CdMg2Bi2 (P-3m1, no. 164) by TPSS → electronic density of states near the Fermi level (within about 0.2 eV) 0.262 states/eV per atom
Ag3Zn3Sn2 (Pmm2) by GGA-PBE (remark: doubtful) → electronic density of states near the Fermi level (within about 0.2 eV) 0.336 states/eV per atom
PtSn4 (Ccce, no. 68) by GGA-PBE (remark: doubtful) → electronic density of states near the Fermi level (within about 0.2 eV) 0.339 states/eV per atom
RuPt (P-6m2) by rev-vdW-DF2 → electronic density of states near the Fermi level (within about 0.2 eV) 1.424 states/eV per atom, ⟨v_F⟩ 3.537 10⁵ m/s